Calculated properties

r²SCAN+rVV10 predicts that the band of the bend of SiH bonded to three Si (8 modes per cell) on fully passivated Si(100)-2×1 with one NH2 on each dimer atom along one side of the row and one H on each along the other (cell area 1.2 nm²) has an intensity-weighted band centre (harmonic) of 616 cm⁻¹ and a harmonic wavenumber ν̃ of the deuterated analogue (D instead of H) of 456 cm⁻¹. PBEsol at r²SCAN's lattice predicts that the hydrogen-niobium pair (H_i–Nb_Hf) in baddeleyite-type hafnium oxide (q = 0, point group C1) has a d(H–Nb) at the defect of 1.738 Å. HSE06 on r²SCAN geometries gives a Ga atom (neighbours O at 1.83, 1.84, 1.84 and 1.92 Å; nearest metal Zn at 3.16 Å; 2.75 Å from the defect) at interstitial H (charge 0; as H on metal; nearest metals Zn at 1.8 Å, Ga at 2.7 Å, Zn at 2.8 Å, Ga at 3.1 Å and Ga at 3.2 Å) in a-InGaZnO4 (cooling rate 3 K/ps) (remark: a learned potential made the glass; this form is never the stable one in HSE06) a Ns↑ − Ns↓ in the atom's PAW sphere of -0.001 electrons, a p-orbital spin population in the atom's PAW sphere of -0.002 electrons and a d-orbital spin population in the atom's PAW sphere of 0.000 electrons. PBEsol on HSE06 geometries gives interstitial Fe in α-quartz SiO2 in P3221 (charge +2, spin 2, about C1 symmetry) a total iron spin population of 3.61 electrons, a total oxygen spin population of 0.37 electrons and a total silicon spin population of 0.02 electrons. optB88-vdW//r²SCAN+rVV10 gives the reaction [C2H3O2]* + HfCp(NMe2)3 → NMe2* + [C2H3O2]Hf(C5H5)(NMe2)2 (HfCp(NMe2)3 = (cyclopentadienyl)tris(dimethylamido)hafnium) at a full inhibitor layer of acetic acid (bound by AcOH + NH2* → C2H3O2* + NH3; 4.3 per nm²), less one molecule per cell, on amorphous Si3N4, surface groups: 4.3 NH2/nm² + 4.3 NH/nm² (1.16 nm² supercell) (remark: not checked against measurements; from a constrained structure, not a true saddle; its edge-sharing tetrahedra may be unusually reactive; one patch of a glass that a learned potential made; the slab has a lower form) a transition-state energy referenced to the reactants at infinite separation of 0.51 eV and an Ea from the adsorbed state of 1.66 eV. ωB97X-D3(BJ) gives the transition state of the gas-phase ligand exchange TiCpCl3 + Al(CH3)3 → Ti(CH3)CpCl2 + Al(CH3)2Cl (reaction step 2 of 2 on the singlet potential energy surface) a r_Al–Cl (bond formed during the reaction) of 2.16 Å and a Mayer bond order of the new Al–Cl bond made by the reaction of 0.90. hybrid DFT (HSE06) gives sulfur replacing oxygen (S_O) in corundum-type gallium oxide (remark: an unsure finite-size correction; the host's gap may be too narrow) a (6+/5+) level relative to the valence band maximum of 1.40 eV and a (6+/5+) level's depth below the conduction band minimum of 3.24 eV. RPBE//rev-vdW-DF2 predicts that the reaction SiBr3N(CH3)2* → SiBr2N(CH3)2* + Br* on Si-terminated TaSi2(10-12) (remark: not checked against measurements) has a reaction energy E_rxn, non-interacting separate adsorbates of -1.21 eV. harmonic transition-state theory on rev-vdW-DF2 gives the reaction MoO2Cl2* + AlH3* → AlH3Cl* + MoO2Cl* on Mo(110) (remark: this method missed its lab check on barriers; only an estimate, as no saddle converged) a log10 of the forward rate constant in s⁻¹ at 200 °C, per site at unit coverages of -3.7, a log10 of the forward rate constant in s⁻¹ at 300 °C, per site at unit coverages of -0.9 and a log10 of the forward rate constant in s⁻¹ at 400 °C, per site at unit coverages of 1.0. rev-vdW-DF2 gives the reaction Ru(tmm)(CO)* → Ru(tmm)* + CO* on Ru(0001) (tmm: trimethylenemethane) (remark: this method missed its lab check) an activation barrier relative to the adsorbed reactant of 0.48 eV. r²SCAN ΔSCF on HSE06 geometries gives an Al atom (bonded to 5 O at 1.79 to 2.19 Å; 1.7 Å from the defect's centre; 2.0 Å into the amorphous Al2O3 from the interface) at an O vacancy (charge +2; 0.3 Å into the amorphous Al2O3 from the interface) in a stack of amorphous Al2O3 capped with amorphous HfO2 (remark: atoms' shifts narrowly missed their lab check; one small model of the interface; includes a wider rearrangement of the stack; atoms move off their sites; the defect has rebonded away from its first site; the frozen core made Al's shifts 12% off in test molecules) an EB − ⟨EB⟩ for Al 2p (average taken inside the amorphous Al2O3 without the defect) of 0.61 eV. transition-state theory on rev-vdW-DF2//r²SCAN+rVV10 gives the reaction [C2H3O2]* + Ru(EtCp)(dmpd) → dmpd* + [C2H3O2]Ru(EtCp)* (Ru(EtCp)(dmpd) = (2,4-dimethylpentadienyl)(ethylcyclopentadienyl)ruthenium) at a full inhibitor layer of acetic acid (bound by AcOH → C2H3O2* + ½ H2; 5.6 per nm²) on bare TiN(100) (1.78 nm² cell, gas at 10 Pa) (remark: not checked against measurements; from a constrained structure, not a true saddle; with estimated vibrations) a log10 of the reaction probability at 250 °C of -57.7. HSE06 (partly with r²SCAN force constants) + T-matrix and Boltzmann transport predicts that As on Zr's site in monoclinic ZrO2 in P21/c (charge -1, no free-carrier scattering, 1e20 defects/cm³, averaged over directions) (remark: the same calculation in r2SCAN missed its lab check on dopants that give free carriers; the host's anharmonic force constants fit less well than usual) has a LTC at room temperature with the defect modelled solely by its mass difference ΔM of 11.1 W m-1 K-1. rev-vdW-DF2 gives the fluorine adatom on graphene (remark: not checked against measurements) an adsorption energy relative to the free atom (negative = bound) of -1.900 eV. rev-vdW-DF2 gives the surface reaction Al(CH3)2(ads) + IrF6(ads) → Al(CH3)2F(ads) + IrF5(ads) on Al/Ir-terminated IrAl(110) (remark: this method puts whole depositions too far uphill; the surface itself rearranges) a reaction energy E_rxn, non-interacting separate adsorbates of -3.12 eV. RPBE//rev-vdW-DF2 gives the H-transfer step from adsorbed CCHCH2CHCCH2CH2CO to the Ir(111) surface, CCHCH2CHCCH2CH2CO* → CCHCH2CHCCHCH2CO* + H* (remark: not checked against measurements) a reaction energy E_rxn, non-interacting separate adsorbates of 0.04 eV. harmonic transition-state theory on RPBE//rev-vdW-DF2 predicts that the reaction NH2* → NH* + H* on Rh(111) precovered with 7.9 NH per nm² (surface cell area 1.01 nm²) (remark: the barrier may be too high, as the path starts above the reactants' lowest state) has a base-10 logarithm of the per-site reverse rate constant in s⁻¹ at 300 °C and unit coverages of 6.7.